* O vacancy decorated with two H atoms in amorphous InGaZnO4 quenched at 3 K/ps, mean over sites: r2SCAN + transition-state theory (remark: a learned potential made the glass; not checked against measurements; in r2SCAN it would probably ionise first at some sites) log10 of the per-second rate, lowest barrier, for 2 M–H → H2 at charge 0 and 100 °C -1.3, log10 of the per-second rate, lowest barrier, for 2 M–H → H2 at charge 0 and 250 °C 2.9, log10 of the per-second rate, lowest barrier, for 2 M–H → H2 at charge 0 and 400 °C 5.2